First-principles data

formula	case	functional	remark	theoretical bandgap (counting any defect levels) [eV]
tetragonal (P42/nmc) ZrO2 with N on 3.12% of the anion sites and compensating vacancies on 1.56% of the O sites	clamped to the polar phase's (111) plane at 0% biaxial strain, in its own lowest orientation, Zr32O61N2 cell	HSE06 on r²SCAN+rVV10 geometries	not checked against measurements	4.99